{"compound": "LaScFe₄", "space_group": "F-43m", "system": "uniaxially strained by +3% along [001]", "method": "DFT-PBE", "net magnetic moment μ [μB/atom]": 1.15}
{"compound": "TaAu₇", "space_group": "Im-3m", "method": "revPBE", "ΔEf [eV atom⁻¹]": 0.22}